First-principles data

- barium carbide (BaC2) [I4/mmm], on the lattice of SrC2: PBE static dielectric constant ε0 9.6